Computed values

compound	theory	remark	result
β-Ta2N(0001)/tetragonal CuBSe2(103) contact	r2SCAN+rVV10 with HSE06 band edges	this method failed a lab check: a barrier's change between two metals on one substrate	E_c − E_F at the interface 1.41 eV; E_F − E_v at the interface 0.93 eV
ErH2 on β-Ga2O3(001)	DFT (r2SCAN)	-	γ_int -3.91 J m-2